Crystal  Space group  Functional  Electronic DOS in a window of about ±0.4 eV centered on the Fermi energy [states/eV per atom]
monoclinic Nb-Mo-Pt-Ga compound NbMo₂Pt₂Ga₆  Cm  optB88-vdW  0.497